MgO (space group Fm-3m), Pt on Mg's site, charge +1, spin 1/2, about D4h symmetry, nucleus: Mg with 6 O at 2.02 to 2.11 Å, 4.28 Å from the atom with the most spin, mean of 2 alike | PBEsol on HSE06 geometries (remark: the isotropic part lacks core polarization) | isotropic HFCC of magnesium-25 -6.93 MHz | anisotropic ²⁵Mg hyperfine coupling constant b (A∥ = a + 2b) -0.66 MHz
sapphire (Al2O3), La-Mg pair (LaAl–MgAl), charge 0, spin 1/2, about C1 symmetry, nucleus: Mg with 6 O at 1.89 to 2.27 Å, part of the defect, 2.27 Å from the atom with the most spin | HSE (remark: the isotropic part lacks core polarization) | isotropic HFCC of magnesium-25 3.03 MHz | anisotropic ²⁵Mg hyperfine coupling constant b (A∥ = a + 2b) 0.13 MHz
wurtzite GaN (space group P63mc), As-Mg pair (AsN–MgGa), charge 0, spin 1/2, about C3v symmetry, nucleus: Mg with 4 N at 1.99 to 2.46 Å and 1 As at 2.52 Å, part of the defect, 2.52 Å from the atom with the most spin | PBEsol on HSE06 geometries (remark: the isotropic part lacks core polarization) | isotropic HFCC of magnesium-25 2.30 MHz | anisotropic ²⁵Mg hyperfine coupling constant b (A∥ = a + 2b) -1.27 MHz
wurtzite AlN (space group P63mc), Li-Mg pair (LiAl–MgAl), charge 0, spin 3/2, about Cs symmetry, nucleus: Mg with 4 N at 2.00 to 2.08 Å, part of the defect, 2.08 Å from the atom with the most spin | DD-PBE0 on HSE06 geometries (remark: the isotropic part lacks core polarization) | isotropic HFCC of magnesium-25 0.93 MHz | anisotropic ²⁵Mg hyperfine coupling constant b (A∥ = a + 2b) -0.47 MHz